Calculated properties

Zn2Ti3O8 (zinc titanium oxide) (space group P6_3mc, no. 186) by G0W0 from r2SCAN -> calculated excess of the least direct gap over the band gap by G0W0, before the exciton 0.08 eV